Calculated properties

When La2O3 (amorphous) is calculated with r2SCAN+rVV10 (remark: a learned potential made the glass), the density is 6.22 g/cm³. When wurtzite-type Al0.67Sc0.33N containing Hf at 18.8% of cation sites and charge-balancing cation vacancies at 6.25% of cation sites (stress-free, one quasi-random Al20Sc16Hf9N48 cell) is calculated with r2SCAN+rVV10, the density is 5.100 g/cm³, the effective polar phonon frequency (perpendicular to c) is 570 cm-1 and the effective polar phonon frequency (along c) is 302 cm-1. We ran r2SCAN+rVV10 on Er-doped wurtzite AlN with Er on 33.3% of cation sites (stress-free, one quasi-random Al32Er16N48 cell) and found that its density is 5.881 g/cm³, its effective polar phonon frequency (perpendicular to c) is 558 cm-1 and its effective polar phonon frequency (along c) is 462 cm-1. When solid Co(C14H20Si2) (C14H20Si2 has SMILES C[Si](C)(c1ccc[cH-]1)[Si](C)(C)[c-]1cccc1) (molecular crystal, space group P21, 2 formula units per primitive cell) is calculated with rev-vdW-DF2, the density is 1.409 g/cm³ and the lattice constant along the unique axis is 10.221 Å. When solid Al(tmeda)H3 (chain structure, space group P21/c, 4 formula units per primitive cell) is calculated with rev-vdW-DF2, the density is 1.013 g/cm³, the lattice constant along the unique axis is 10.010 Å and the lowest optical phonon wavenumber at Γ is 27 cm-1. When monoclinic ZrO2, space group P21/c, with Lu on 12.5% and Ta on 12.5% of cation sites (stress-free, one quasi-random Zr24Lu4Ta4O64 cell) is calculated with r2SCAN+rVV10, the density is 6.899 g/cm³ and the effective polar phonon frequency is 341 cm-1. We ran r2SCAN+rVV10 on ZrO2 in the polar orthorhombic Pca2_1 structure with Ta replacing 12.5% of the cations and 3.12% of the cation sites left empty for charge compensation (stress-free, one quasi-random Zr27Ta4O64 cell) and found that its density is 6.528 g/cm³ and its effective polar phonon frequency is 299 cm-1. We ran r2SCAN+rVV10 on Al2SiO5 (amorphous) (remark: a learned potential made the glass) and found that its density is 2.85 g/cm³. When the tetragonal polymorph of ZrO2 (P42/nmc) with 3.12% of its cation sites taken by Sr and 6.25% by Ta (stress-free, one quasi-random Zr29Ta2SrO64 cell) is calculated with r2SCAN+rVV10, the density is 6.323 g/cm³ and the effective polar phonon frequency is 208 cm-1. We ran rev-vdW-DF2 on the solid phase of Mn(CO)5Br (molecular crystal, space group Pnma, 4 formula units per primitive cell) and found that its density is 2.320 g/cm³, its shortest lattice constant is 6.011 Å, its middle lattice constant is 11.244 Å, its longest lattice constant is 11.642 Å and its lowest optical phonon wavenumber at Γ is 29 cm-1. When monoclinic (P21/c) ZrO2 with La on 12.5% and Si on 6.25% of cation sites and compensating vacancies on 3.12% of O sites (stress-free, one quasi-random Zr26La4Si2O62 cell) is calculated with r2SCAN+rVV10, the density is 5.683 g/cm³ and the effective polar phonon frequency is 320 cm-1. We ran r2SCAN+rVV10 on organosilicate glass (SiCOH) with CH2 as a quarter of its bridges (modelled as Si32C16O48H32) (over 5 cells of 128 atoms) (remark: the glass is a bond-switching model) and found that its density is 1.84 g/cm³.